DFT results

Compound	Symmetry	Theory	ΔEf [eV/atom]
Na₄MgNi₄O₁₀	#1	r²SCAN+U	-1.46